| crystal | space group | functional | remark | result |
|---|---|---|---|---|
| hexagonal In2Sr | P63/mmc | r2SCAN with spin–orbit coupling | The undoped crystal's own electrons and holes change the coefficient by 10 μV/K or more up to 10²⁰ per cm³ at 300 K, up to 10²⁰ at 600 K and up to 10²⁰ at 900 K, and the second set's often at heavier doping and lower temperature too. Those values, of which some even have their sign reversed, hang on the overlap, and on giving electrons and holes the same relaxation time. r2SCAN can close a real gap. HSE06 gives these bands no gap | a-axis electrical conductivity per relaxation time σ/τ of the undoped material at 300 K 61 ×10¹⁸ per Ω m s; a-axis electrical conductivity per relaxation time σ/τ of the undoped material at 600 K 64 ×10¹⁸ per Ω m s; a-axis electrical conductivity per relaxation time σ/τ of the undoped material at 900 K 70 ×10¹⁸ per Ω m s; undoped conductivity σ along lattice vector c divided by scattering time τ at 300 K 23 ×10¹⁸ per Ω m s; undoped conductivity σ along lattice vector c divided by scattering time τ at 600 K 26 ×10¹⁸ per Ω m s; undoped conductivity σ along lattice vector c divided by scattering time τ at 900 K 31 ×10¹⁸ per Ω m s |
| junitoite (CaZn2Si2O7·H2O) | - | DFT (r2SCAN) | - | wavenumber of the highest-lying longitudinal polar phonon 3498 cm⁻¹ |